| Formula | Symmetry | System | Theory | Metastable charge-state transition level (1−/2−) referenced to the VBM [eV] | Metastable charge-state transition level (1−/2−) under the CBM [eV] |
|---|---|---|---|---|---|
| monoclinic HfO$_{2}$ | P2$_{1}$/c, No. 14 | Ca incorporated on the Hf sublattice (CaHf) | HSE06 hybrid DFT | 0.89 | 4.80 |